TiMo$_5$ (Cmmm), using the HfMo$_5$ cell parameters; HSE06; θ$_D$ from elastic constants: 449.8 K
Ni3Zn (I4/mmm); MS1; mean Fermi velocity ⟨v$_F$⟩: 3.633 10⁵ m/s; spin polarization near E$_F$: -50.57 %; highest spin magnetic moment among all atomic sites: 0.770 μ_B